Simulation summary

GaN (gallium(III) nitride), silver on the gallium site (AgGa), charge +1, spin 3/2, about C3v symmetry, nucleus: Ga with 4 N at 1.94 to 1.95 Å, 5.52 Å from the atom with the most spin, mean of 3 alike; HSE06 hybrid DFT (remark: the isotropic part lacks core polarization); principal ⁶⁹Ga hyperfine value (smallest in size) -2.69 MHz; principal ⁶⁹Ga hyperfine value (middle in size) -3.11 MHz; principal ⁶⁹Ga hyperfine value (largest in size) -3.17 MHz
beta-Ga2O3 (space group C2/m), Os on Ga's site, charge +1, spin 1, on the Ga site with 6 O at a mean 2.00 Å, about Cs symmetry, nucleus: Ga with 6 O at 1.91 to 2.16 Å, 3.14 Å from the atom with the most spin, mean of 2 alike; HSE06 hybrid DFT (remark: the isotropic part lacks core polarization); principal ⁶⁹Ga hyperfine value (smallest in size) 39.4 MHz; principal ⁶⁹Ga hyperfine value (middle in size) 39.4 MHz; principal ⁶⁹Ga hyperfine value (largest in size) 43.8 MHz